Computed values

Zr2N (space group P-3m1) by MACE-MPA-0 (machine-learned potential) → formation energy -1.2 eV atom⁻¹
HfPtPd2 (space group P4/mmm) by mBEEF → formation energy -1.1 eV atom⁻¹